Calculations on the initial uptake of bis(ethylcyclopentadienyl)ruthenium after the inhibitor acetic acid (100 Pa; a layer with a one-molecule gap in each cell wherever it stays, which leaves SiOCH with none) on bare Ru(0001) versus methylated amorphous SiO2 (a model of SiOCH), with 2.8 Si-CH3 and 1.4 OH per nm² (precursor at 10 Pa) with transition-state theory on r2SCAN+rVV10 (no better than guessing on published processes) (remark: this method missed its lab check on sticking probabilities; first steps on ideal surfaces, not a film's selectivity; one patch of a glass that a learned potential made; the slab may have a lower form; this approach missed its lab check on selectivity; uptake on Ru(0001) is rough; uptake on SiOCH may be too high) yield a log10 of the Ru(0001)/SiOCH uptake rate ratio at 250 °C of 11.0 and a log10 of the Ru(0001)/SiOCH uptake rate ratio at 350 °C of 8.4.